First-principles data

## Rh$_{3}$S$_{8}$ in No. 148, $\mathrm{Se_{S}}$ (4-fold site), on 1 of 24 sublattice sites
DFT (LDA) results
mean density of states in a window of roughly ±0.4 eV centred on E$_{F}$: 0.339 states/eV per atom

## Au4In4Sn3Sb in P1, neutral Au vacancy (next to 5 In and 3 Sn), 36-atom cell
r2SCAN+SOC results
mean density of states in a window of roughly ±0.4 eV centred on E$_{F}$: 0.376 states/eV per atom